DFT results

SnSi4C5 (space group I-4m2), +3.6% shear strain between [100] and [001] by PBEsol+D3 → energy relative to the unstrained cell 8.934 meV/atom, shear stress 6.967 GPa
MnFePdNi5 (space group Amm2), +3% biaxial strain in the (001) plane, other dimensions held by PET-OMat-S (machine-learned potential) → energy relative to the unstrained cell 23.64 meV/atom, mean in-plane stress, positive in tension 9.989 GPa
Ru₂ReYSi₂ (space group Cmmm), -2% uniaxial strain along [100] by SevenNet-0 (machine-learned potential) → energy relative to the unstrained cell 2.720 meV/atom, uniaxial stress, positive in tension -2.694 GPa
h-BN (space group P6₃/mmc), +0.75% biaxial strain in the (0001) plane by LDA → energy relative to the unstrained cell 2.893 meV/atom, mean in-plane stress, positive in tension 8.411 GPa
Al₃GaO₆ (space group Cm), +2% uniaxial strain along [100], other dimensions held by PET-MAD-S 1.6+D3(BJ) (machine-learned potential) → energy relative to the unstrained cell 3.286 meV/atom, uniaxial stress, positive in tension 5.378 GPa
Si₃Ge₅ (space group P4̄3m), +1% biaxial strain in the (001) plane by LDA → energy relative to the unstrained cell 2.033 meV/atom, mean in-plane stress, positive in tension 1.531 GPa
W₃GeSi₅ (space group Imm2), +1.6% biaxial strain in the (001) plane by PBE → energy relative to the unstrained cell 10.22 meV/atom, mean in-plane stress, positive in tension 7.256 GPa
lonsdaleite Si, +1% uniaxial strain along [1-100] by SCC-DFTB (tight binding) → energy relative to the unstrained cell 1.019 meV/atom, uniaxial stress, positive in tension 1.602 GPa